Simulation summary

r2SCAN+U gives Ag$_2$MgMnO$_4$ (space group P2/m) a net magnetic moment of 0.00 μB per atom.

r2SCAN+U predicts that SrMg$_{14}$FeO$_{16}$ (space group Pmmm) has a net magnetic moment of 0.00 μB per atom.

DFT-r2SCAN gives Sr$_2$Ca$_2$Cu$_3$GaO$_9$ (space group Ima2) a net magnetic moment of 0.00 μB per atom.

DFT-r2SCAN predicts that LaRh$_3$Cu$_2$ (space group P6/mmm) has a net magnetic moment of 0.00 μB per atom.

r2SCAN+U predicts that MgV$_4$O$_9$ (space group P4/n) has a net magnetic moment of 0.00 μB per atom.

r2SCAN+rVV10 predicts that Cs$_3$Pu$_3$SbS$_8$ (space group R$\bar{3}$m) has a net magnetic moment of 0.93 μB per atom.

DFT-r2SCAN gives La2Mg4CoRh (space group Amm2) a net magnetic moment of 0.18 μB per atom.

r2SCAN+rVV10 gives Na$_2$UZr$_2$Se$_6$ (space group C2/m) a net magnetic moment of 0.00 μB per atom.

DFT-r2SCAN predicts that Cd2RhF8 (space group C2/m) has a net magnetic moment of 0.09 μB per atom.

DFT-r2SCAN gives BaCaCoN$_2$ (space group C2/m) a net magnetic moment of 0.00 μB per atom.

r2SCAN+U gives Li$_2$Mn(CO$_3$)(SO$_4$) (space group P2$_1$/m) a net magnetic moment of 0.00 μB per atom.

DFT-r2SCAN predicts that rhombohedral NiSe has a net magnetic moment of 0.00 μB per atom.

r2SCAN+U predicts that Rb$_2$NaFeOF$_5$ (space group I4mm) has a net magnetic moment of 0.00 μB per atom.

r2SCAN+rVV10 gives CsRb$_2$OsBr$_8$ (space group P$\bar{1}$) a net magnetic moment of 0.00 μB per atom.

DFT-r2SCAN gives MnPa$_2$SeS$_4$ (space group C2/m) a net magnetic moment of 0.00 μB per atom.

DFT-r2SCAN gives NiPSe (space group P2$_1$/c) a net magnetic moment of 0.00 μB per atom.

DFT-r2SCAN predicts that NbFeRuIr (space group Pmmm) has a net magnetic moment of 0.00 μB per atom.

DFT-r2SCAN gives CoPdGe$_2$ (space group Pmc2$_1$) a net magnetic moment of 0.00 μB per atom.

DFT-r2SCAN gives Hf$_3$FeGe$_3$ (space group C2/m) a net magnetic moment of 0.00 μB per atom.

DFT-r2SCAN gives KPtNpS$_3$ (space group Cmcm) a net magnetic moment of 0.00 μB per atom.

r2SCAN+rVV10 gives Y$_4$GeBi$_2$ (space group I$\bar{4}$2d) a net magnetic moment of 0.28 μB per atom.

DFT-r2SCAN predicts that MnNi$_{14}$Cu (space group P4/mmm) has a net magnetic moment of 0.83 μB per atom.

r2SCAN+rVV10 predicts that RbCeSnSe$_3$ (space group P2$_1$/m) has a net magnetic moment of 0.17 μB per atom.

DFT-r2SCAN predicts that Sc$_4$GaBiO (space group Cmcm) has a net magnetic moment of 0.21 μB per atom.